Calculated properties

Crystal; Space group; Functional; Result
RbNaPb₂I₆; R3, #146; r²SCAN+rVV10; "mean Rb Bader volume 29.8 Å³; mean Na Bader volume 10.7 Å³; mean Pb Bader volume 27.1 Å³; mean I Bader volume 55.4 Å³"
NaBa₃Os₂O₉; P6₃/mmc, #194; r²SCAN; "interband imaginary permittivity ε″ at 3 eV 3.0; interband imaginary permittivity ε″ at 5 eV 2.1"
Lu₅Ga₃O; I4/mcm, #140; r²SCAN; product of resistivity and electron mean free path along the least favourable axis 153 ×10⁻¹⁶ Ω m²
C₁₂H₈Br₂O₂S; C2/c, #15; r²SCAN+rVV10; "unsigned quadrupole coupling constant (QCC) of S 1.39 MHz; highest NQR transition frequency for S 0.796 MHz; main component Vzz of the EFG tensor at Br 73.5 ×10²¹ V/m²; EFG asymmetry parameter η at the Br site 0.11; unsigned quadrupole coupling constant (QCC) of Br 549 MHz; highest NQR transition frequency for Br 275 MHz"
K₃Y₂UTe₆; C2/m, #12; HSE06; calculated E_gap 1.36 eV
low clinoferrosilite (ferrous metasilicate); -; r²SCAN+U; calculated E_gap 2.69 eV
Ga₂AlVO₆; C2/c, #15; r²SCAN; "mean-field estimate of the ordering temperature 311 K; Curie-Weiss temperature θCW -320 K; bandwidth of the spin-wave dispersion 83 meV; speed of the fastest magnons 32 km/s; minimum spin-wave velocity 6.9 km/s"
NdRh₃C; Pm3̄m, #221; r²SCAN; "G-modulus 70.7 GPa; modulus of elasticity 190 GPa; Poisson's ratio 0.34; ρ 10.4 g/cm^3; bulk modulus (K) 202 GPa; universal elastic anisotropy index 0.00"